DFT results

HSE06+D3(BJ) predicts that C8H8I4 (space group No. 14) has an average electron effective mass of 1.62 mₑ.

LDA predicts that GaAlAs2 (space group No. 115) has an average electron effective mass of 0.07 mₑ.

optB86b-vdW predicts that BeCd2SSe2 (space group No. 8) has an average electron effective mass of 0.14 mₑ.

r2SCAN+rVV10 gives C14H6Mn2O6 (space group No. 2) (pressurized to 1.5 GPa) (remark: doubtful) an average electron effective mass of 5.65 mₑ.

PBEsol predicts that Na2SeS (space group P63mc) has an average electron effective mass of 0.34 mₑ.

r2SCAN predicts that Ba3SrNb2O9 (space group No. 164) ([0001], [11-20] shear strain component = +2.25%) (remark: doubtful) has an average electron effective mass of 0.88 mₑ.

HISS+SOC predicts that CH3F (space group No. 14) has an average electron effective mass of 1.02 mₑ.

HSE06 gives SiO2 (space group No. 1) (-1% strain applied along the [100] axis) an average electron effective mass of 0.58 mₑ. In the lab, SiO2 (amorphous) shows an electron mass of 0.5 m_e (film, tunnelling effective mass, thermally grown thin oxide, Fowler-Nordheim tunnelling).

HSEsol predicts that SrCF (space group C2/m) (-4.5% biaxial strain in the (001) plane) has an average electron effective mass of 0.82 mₑ.

PBEsol+D3(BJ) predicts that Ba2Si3O8 (space group No. 4) has an average electron effective mass of 0.44 mₑ.

PBEsol predicts that Cs2RbIrO6 (space group No. 225) has an average electron effective mass of 1.09 mₑ.

PBEsol gives SbGa3Se4Te2 (space group No. 8) (+1.6% strain applied along the [100] axis) an average electron effective mass of 0.46 mₑ.

vdW-DF gives Cs3NbO4 (space group Imm2) (-0.75% biaxial strain in the (001) plane) an average electron effective mass of 0.53 mₑ.

PBEsol predicts that K2CaPbCl6 (space group No. 225) has an average electron effective mass of 0.68 mₑ.

PBEsol gives Sr2CdZnO2S2 (space group P3m1) an average electron effective mass of 0.24 mₑ.

LDA gives C4H3F2N (space group No. 61) (pressurized to 1 GPa) an average electron effective mass of 0.58 mₑ.